We ran GGA-PBEsol on Pb3HfMn2O9 (P-3m1) and found that its effective mass of electrons is 1.56 m_e. When monoclinic intermetallic Ag9Cu3Sn4 (#6) ((010) in-plane biaxial strain of -3%) is calculated with GGA-PBEsol, the electronic DOS in a window of about ±0.4 eV centered on the Fermi energy is 0.252 states/eV per atom and the average in-plane normal stress (+ tensile, − compressive) is -4.945 GPa.